* ZrTi₂CuGa₂ in I4/mmm: BEEF-vdW volume 16 Å³ per atom